First-principles data

| formula | case | functional | d_mean(Bi–O_phenolic) [Å] | mean Bi–O(hydroxo) distance [Å] | mean bismuth–oxygen distance for inner-sphere water ligands [Å] | nHB donated to outer-shell waters | nHB accepted from outer-shell waters |
|---|---|---|---|---|---|---|---|
| [Bi(C₆H₄O₂)(OH)(H₂O)₂]⁰(aq) | roughly square pyramidal, singlet, ligand bound by 2 phenolic O; ligand, in any protonation state: catecholate | B3LYP-D4/C-PCM with 12 explicit outer waters | 2.245 | 2.169 | 2.615 | 5 | 6 |